Computed values

With r2SCAN, we obtain for YNi$_{15}$Sb$_4$ in P4/m a bulk modulus B$_0$ of 174 GPa.